{"formula": "cerium oxyselenide (Ce₂O₂Se)", "sg": "P3̄m1", "case": "lattice parameters set to Ce₂O₂S values", "xc": "HSE06", "remark": "doubtful", "calculated bandgap energy [eV]": 1.9}
{"formula": "Al3P2As", "sg": "P-4m2", "xc": "r2SCAN", "directionally averaged hole effective mass (harmonic mean) [m_e]": 0.358}
{"formula": "AgHg2AlTe4", "sg": "I-42m", "xc": "r2SCAN", "formation enthalpy [eV per atom]": -0.3}
{"formula": "Sc₂MnNbO₇", "sg": "Cm", "xc": "HSE06", "magnetic moment [μB/atom]": 0.4}
{"formula": "hafnium monosulfide (HfS)", "sg": "I4₁md", "xc": "CHGNet 0.3.0 (machine-learned potential)", "lowest ω_opt(Γ) (< 0 if imaginary) [cm⁻¹]": 72.63}
{"formula": "Co₅Al₄Sn", "sg": "P4/mmm", "xc": "PBEsol+SOC", "calculated bandgap energy [eV]": 0.0}
{"formula": "Pb₄CdTeSe₄", "sg": "I4/m", "xc": "GFN1-xTB (tight binding)", "remark": "without LO-TO splitting", "highest phonon wavenumber at q = 0 (without LO–TO splitting) [cm⁻¹]": 181}
{"formula": "Sr₇MgSi₄", "sg": "P4̄3m", "xc": "r2SCAN", "mean atomic volume [Å^3/atom]": 35}
{"formula": "Ti₃Zn₂Al", "sg": "Cmmm", "xc": "PBEsol", "Debye temperature Θ_D from the average sound velocity [K]": 408.8}
{"formula": "hR24-tungsten triboride", "sg": "R3̄m", "xc": "r2SCAN", "mean atomic volume [Å^3/atom]": 9}
{"formula": "Si2N2O", "sg": "Cmc21", "case": "+4.5% biaxial strain in the (001) plane, other dimensions held", "xc": "PBEsol", "calculated bandgap energy [eV]": 4.2}
{"formula": "Cu₃InC", "sg": "Pm3̄m", "xc": "WC", "mean atomic volume [Å^3/atom]": 13}
{"formula": "Mg₄BeSe₂Te₃", "sg": "Imm2", "xc": "TASK", "remark": "doubtful", "directionally averaged hole effective mass (harmonic mean) [m_e]": 0.676}
{"formula": "Au₃Ga₂", "sg": "P3̄m1", "xc": "PBEsol", "density of states within about 0.2 eV of the Fermi energy [states/eV per atom]": 0.294}
{"formula": "TiZrPtS₆", "sg": "P3m1", "xc": "HSEsol", "calculated minimum direct band gap [eV]": 0.902}
{"formula": "TiNbAl₂", "sg": "Pmn2₁", "xc": "r2SCAN-L", "formation enthalpy [eV per atom]": -0.4}
{"formula": "BeAg2I4", "sg": "I-42m", "xc": "vdW-DF3-opt2", "formation enthalpy [eV per atom]": -0.6}
{"formula": "VCrNbC₃", "sg": "C2", "xc": "r2SCAN", "density of states within about 0.4 eV of the Fermi energy [states/eV per atom]": 0.396, "spin polarization near the Fermi level [%]": 11.29, "max. atomic spin moment m_s [Bohr magnetons]": 2.187}
{"formula": "CaCuB", "sg": "P-6m2", "xc": "r2SCAN", "density ρ [g/cm^3]": 3.951, "mean NN distance [angstrom]": 2.383, "lattice constant a [angstrom]": 3.610, "unit cell dimension c [angstrom]": 4.262, "mean distance between the copper site and the 3 closest atoms [angstrom]": 2.084}
{"formula": "Hg4S2SeTe", "sg": "C2/m", "case": "on the lattice of Pb4S2SeTe", "xc": "r2SCAN", "remark": "doubtful: a control may not isolate what it is meant to, or may not be quite as described", "calculated bandgap energy [eV]": 0.0}
{"formula": "Zr₂Nb", "sg": "I4/mmm", "xc": "HSE06", "calculated bandgap energy [eV]": 0.0}
{"formula": "PdRhCo₃", "sg": "Cmmm", "xc": "PBEsol+DMFT", "highest long-lived on-site d-electron moment in the paramagnetic (PM) phase [Bohr magnetons]": 1.078, "largest instantaneous d-shell magnetic moment [Bohr magnetons]": 1.727, "mass enhancement factor": 2.626}
{"formula": "Hf2NiGa", "sg": "P4/mmm", "xc": "HSE06", "lowest ω_opt(Γ) (< 0 if imaginary) [cm⁻¹]": 74.34}
{"formula": "ordered HgS₀.₅Se₀.₅", "sg": "P4̄m2", "case": "lattice parameters set to Cd₂SSe values", "xc": "PBEsol", "remark": "without LO-TO splitting", "highest phonon wavenumber at q = 0 (without LO–TO splitting) [cm⁻¹]": 263}